Calculated properties

| Crystal | Space group | Case | Theory | Result | expt. |
|---|---|---|---|---|---|
| CsPbI3 | P-1 | - | r2SCAN+rVV10 | calculated band gap 3.18 eV | - |
| NpNi4Zn | F-43m, no. 216 | - | DFT (r2SCAN) | formation energy -0.28 eV per atom | - |
| LuTaO4 | P21/c, no. 14 | no spin | DFT (r2SCAN) | calculated band gap 4.12 eV | - |
| AgInSnSe4 | Imma | - | hybrid DFT (HSE06) | calculated band gap 0.63 eV | AgInSnSe4 (tetragonal): band gap 0.94 eV |